Calculated properties

Q: What does r2SCAN+U give for Li3MnO2F2 (space group Cmmm)?
A: The ρ is 3.47 g/cm^3 and the energy relative to competing phases is 34 meV per atom.

Q: What does DFT (r2SCAN) give for rhombohedral La₂NiMnO₆ (space group R-3) (start: r²SCAN)?
A: The energy gap E_g of the r²SCAN calculation used as input to G₀W₀ is 1.71 eV.